Calculated properties

With DFT-r2SCAN, we obtain for tetragonal Ta4Ir5Sb5 (I-4) a rms displacement along one axis at 298 K (Ta) of 0.056 Å, a rms displacement along one axis at 298 K (Ir) of 0.059 Å and a rms displacement along one axis at 298 K (Sb) of 0.064 Å. Calculations on monoclinic SrAlSiN3 (P21) with DFT-r2SCAN yield a rms displacement along one axis at 298 K (Sr) of 0.076 Å, a rms displacement along one axis at 298 K (Al) of 0.057 Å, a rms displacement along one axis at 298 K (Si) of 0.053 Å and a rms displacement along one axis at 298 K (N) of 0.069 Å.